Calculated properties

formula  space group  case  method  remark  result  lab value
CuCo3Ni2S8  R3m, no. 160  -  TASK  -  density of states N(E) averaged over approximately EF ± 0.4 eV 0.457 states/eV per atom  -
Ag2Cu  P4/mmm, no. 123  neutral Ag_Cu center, supercell of 24 atoms, under silver-rich conditions  PET-OMat-S (machine-learned potential)  -  ΔEf 0.21 eV  -
Fe2PtAu  P4/mmm  (110) surface, 3.8 Å film  PBEsol+SOC  -  density of states N(E) averaged over approximately EF ± 0.2 eV 0.937 states/eV per atom; highest spin magnetic moment among all atomic sites 2.974 μB; maximum on-site orbital magnetic moment (absolute value) 0.112 μB  -
MgZrRhIn  F-43m, no. 216  (110) surface, slab thickness = 9.3 Å  r2SCAN  -  average nearest-neighbor distance ⟨dNN⟩ 2.658 Å; slab thickness d between the centres of the outermost atoms 9.025 Å; shortest nearest-neighbor distance 2.542 Å  -
Mg2LaAs2  P-3m1, no. 164  -  r2SCAN  -  density of states N(E) averaged over approximately EF ± 0.2 eV 0.363 states/eV per atom  -
ordered ZrSe1.5Te0.5  Cc, no. 9  freestanding sheet, 2-layer slab  rVV10  -  ionization potential 5.32 eV  -
ordered In0.5Ga0.5P0.75As0.25  Amm2, no. 38  neutral P_In center, supercell of 32 atoms  LDA  -  computed HOMO-LUMO gap 0.021 eV  -
K2S3  Cmc21  -  LDA  doubtful: it includes the strain energy of another functional's geometry  ΔHf -0.92 eV/atom  formation enthalpy -0.983 eV/atom (orthorhombic)